Computed values

orthorhombic Nb6Mo5Co in Immm, orthorhombic by PBEsol => θD from the mean sound velocity 412.3 K
tetragonal Cs2SnCl4I2 in I4/mmm, tetragonal by PBEsol => θD from the mean sound velocity 115.7 K
Y3IrO in Cmcm by PBEsol => θD from the mean sound velocity 282.5 K
BaAl2Ga2O7 in P63/m by MACE-MPA-0 (machine-learned potential) => θD from the mean sound velocity 530.9 K
monoclinic BiAl3O6 in C2, monoclinic by SevenNet-0 (machine-learned potential) => θD from the mean sound velocity 371.7 K
tetragonal BSiGeP in P-4, tetragonal by PET-OMat-S (machine-learned potential) => θD from the mean sound velocity 616.3 K
cubic NbCo3C4 in Pm-3m, cubic by PET-OMat-S (machine-learned potential) => θD from the mean sound velocity 608.4 K
trigonal V2W in P-3m1, trigonal by PBEsol => θD from the mean sound velocity 323.4 K
orthorhombic Ta2C (tantalum hemicarbide) in Pnma, orthorhombic by PBEsol => θD from the mean sound velocity 446.5 K
monoclinic Cu4CoSi2S7 in C2, monoclinic by r²SCAN (remark: not the ground state) => θD from the mean sound velocity 401.6 K
monoclinic BaHfAs2O8 in C2/m, monoclinic by MACE-MPA-0 (machine-learned potential) => θD from the mean sound velocity 332.5 K